- aminated monoclinic HfO2(001), with 3.8 bridging NH2 and 3.8 bridging OH per nm², then modified (NH2 replaced by Cl: 0.9 per nm²), recoil ejection of HfCl from the surface, recoil group: whole HfCl, direction: outward normal, Hf-O bonds to surface: 5, depth of group's Hf below highest atom: 2.54 Å, cell: 1.06 nm², temperature: 0 K: r2SCAN molecular dynamics (remark: not checked against measurements) outward kinetic energy left to the HfClO2 once it has escaped (estimated after a recoil of 28.57 eV) 12.31 eV